## hexagonal indium gallium antimonide InGa₂Sb₃ (space group P6₃mc)
LDA results
bulk modulus: 51 GPa

## KLaTi2O6 (space group Pmm2), on the lattice of KLaZr2O6
GGA-PBE results
electron effective mass: 1.63 electron masses

## monoclinic VPtS₂Se₂ (space group P2/m)
PBE+D3(BJ) results
density of states within about 0.2 eV of the Fermi level: 0.447 states/eV per atom
spin polarisation near the Fermi level: 67.19 %
largest spin moment on one atom: 1.238 μB

## WSSe, sheet
GGA-PBE results
remark: doubtful
ionization energy: 5.06 eV

## TiIr2PtSi4 (space group Pm)
r²SCAN results
volume: 15.2 Å³ per atom

## cubic potassium thioantimonate (space group I-43m)
GGA-PBEsol results
formation energy: -0.89 eV per atom

## TaSbO5 (space group Pm)
HSE06@PBE results
theoretical smallest direct gap: 3.352 eV

## rhombohedral Cs₂FI (space group R-3m)
GGA-PBE results
volume: 41.9 Å³ per atom

## trigonal ordered In₀.₁₂₅Ga₀.₈₇₅Se (space group P3m1)
MACE-MPA-0+D3(BJ) (machine-learned potential) results
elastic constant C44: 12.27 GPa

## orthorhombic GeTiCSn (space group Pmm2), +1% biaxial strain in the (001) plane, other dimensions held
GGA-PBE results
density of states within about 0.2 eV of the Fermi level: 0.660 states/eV per atom
energy relative to the unstrained cell: 1.771 meV/atom
mean in-plane stress, positive in tension: 1.455 GPa

## trigonal AlBN₂ (space group P3m1), +1.5% biaxial strain in the (0001) plane
GGA-PBEsol results
lowest optical phonon at the zone centre (negative if imaginary): 301.7 cm⁻¹
mean electronic relative permittivity: 4.946

## ilmenite-type magnesium metasilicate, -3% biaxial strain in the (0001) plane
HSE06@PBE results
theoretical smallest direct gap: 8.761 eV
measured: unstrained MgSiO3 (enstatite, Pbca): band gap = 8.8 eV (300 K, normal-incidence specular reflectance)

## cubic mercuric telluride (space group F-43m), +1.6% uniaxial strain along [110], other dimensions held
GGA-PBE results
lowest optical phonon at the zone centre (negative if imaginary): 91.48 cm⁻¹

## cubic rubidium sodium scandium fluoride Rb₂NaScF₆ (space group Fm-3m)
optB86b-vdW results
remark: doubtful: it includes the strain energy of another functional's geometry
formation energy: -3.49 eV per atom

## tetragonal ordered In₀.₈Ga₀.₂P₀.₂As₀.₈ (space group I4mm)
GGA-PBE results
formation energy: -0.01 eV per atom

## cubic double perovskite strontium chromium rhenium oxide, +2.4% biaxial strain in the (110) plane
r²SCAN+rVV10 results
remark: doubtful
density of states within about 0.2 eV of the Fermi level: 0.558 states/eV per atom

## InGaAlSb3 (space group P3m1)
GGA-PBEsol results
density: 5.181 g/cm³
mean distance to the nearest neighbour: 2.684 Å
lattice constant a: 4.430 Å
lattice constant c: 10.88 Å
mean distance from the Sb site to its 4 nearest neighbours: 2.716 Å

## monoclinic Li₄VCO₆ (space group C2)
r²SCAN results
remark: doubtful
electron effective mass: 9.22 electron masses

## PbCaHf2O6 (space group P4/mmm), at 3 GPa
GW (G0W0 from PBE) results
theoretical smallest direct gap: 4.035 eV

## BiSb3Se6, sheet, +0.75% biaxial strain in its plane
GGA-PBEsol results
ionization energy: 5.54 eV

## orthorhombic tantalum niobium carbide TaNb₂C₃ (space group Immm), +1% biaxial strain in the (001) plane
PET-OMAD-S (machine-learned potential) results
energy relative to the unstrained cell: 3.467 meV/atom
mean in-plane stress, positive in tension: 4.938 GPa

## cobalt(II) chloride, sheet
GGA-PBE results
remark: without LO-TO splitting
highest zone-center phonon: 243 cm⁻¹

## monoclinic magnesium zinc oxide MgZn₂O₃ (space group Cm), +2.4% uniaxial strain along [100]
rigid-ion Morse (force field) results
volume: 11.9 Å³ per atom

## orthorhombic Cs₄Si₃Se₃ (space group Fmm2)
r²SCAN results
density: 3.698 g/cm³
mean distance to the nearest neighbour: 2.876 Å
lattice constant a: 8.812 Å
lattice constant b: 10.79 Å
lattice constant c: 16.10 Å
mean distance from the Se site to its first shell of neighbours: 2.431 Å